First-principles data

Crystal  Symmetry  System  lab value  Functional  Result
MgSc3GeN5  P3m1, #156  -  -  r²SCAN  density 4.30 g/cm³; energy above competing phases 125 meV/atom; cohesive energy 5.64 eV/atom
PtIn2Se5  C2/m, #12  -  -  r²SCAN+rVV10  density 6.77 g/cm³; energy above competing phases 39 meV/atom; cohesive energy 3.66 eV/atom; states at Fermi level 0.10 per eV per atom
YAlAs2  P3m1, #156  -  -  r²SCAN+rVV10  density 4.67 g/cm³; energy above competing phases 26 meV/atom; cohesive energy 4.75 eV/atom; states at Fermi level 0.08 per eV per atom
Ni3HfO5  P-1, #2  -  -  r²SCAN+U  density 7.78 g/cm³; energy above competing phases 45 meV/atom
HfTiSe3  R3m  -  -  r²SCAN+rVV10  density 6.96 g/cm³; energy above competing phases 121 meV/atom; cohesive energy 5.28 eV/atom; states at Fermi level 0.56 per eV per atom
FeCoAg2  P4/nmm  -  -  r²SCAN  density 9.59 g/cm³; energy above competing phases 38 meV/atom; cohesive energy 3.85 eV/atom; states at Fermi level 0.32 per eV per atom
SbAsSe4  P1, #1  -  -  r²SCAN+rVV10  density 5.21 g/cm³; energy above competing phases 17 meV/atom; cohesive energy 2.94 eV/atom
AlPO4  P-43m  -  AlPO4 (berlinite, P3121): density 2.618 g/cm³ (calculated from X-ray cell)  r²SCAN  density 3.62 g/cm³; energy above competing phases 267 meV/atom; cohesive energy 5.65 eV/atom
Mn3AlAs3  Cm  -  -  r²SCAN+rVV10  density 5.25 g/cm³; energy above competing phases 106 meV/atom; cohesive energy 3.69 eV/atom; states at Fermi level 0.21 per eV per atom
HgWI6  P-1  -  -  r²SCAN+rVV10  density 6.01 g/cm³; energy above competing phases 25 meV/atom; cohesive energy 2.42 eV/atom
SmAu4Al6  I4/mmm, #139  -  -  r²SCAN  density 8.76 g/cm³; energy above competing phases 7 meV/atom; states at Fermi level 0.32 per eV per atom
La2Mg3N4  P21/m  no spin  -  r²SCAN  density 4.87 g/cm³; cohesive energy 4.66 eV/atom